Compound & Space group & Method & Result \\
\hline
HfWN2 & P-6m2 & r²SCAN & density of states within about 0.4 eV of the Fermi level 0.242 states/eV per atom \\
Fe6ZnHgC2 & Fm-3m & GGA-PBEsol & density of states within about 0.4 eV of the Fermi level 0.961 states/eV per atom; spin polarisation near the Fermi level -42.20 %; largest spin moment on one atom 1.532 μB \\